crystal, space group, method, result
Mg2CrBi, I4/mmm, r²SCAN+rVV10, maximum on-site magnetic moment 4.19 μ_B; saturation magnetization 0.60 T; absolute spin polarisation at the Fermi level 1 %
W2Be2C3, P63/mmc, r²SCAN, shear modulus 284 GPa; modulus of elasticity 659 GPa